r2SCAN+rVV10 predicts that Li$_{2}$PtTe (lithium platinum telluride) (space group F$\bar{4}$3m) has an enthalpy of formation of -0.66 eV/atom.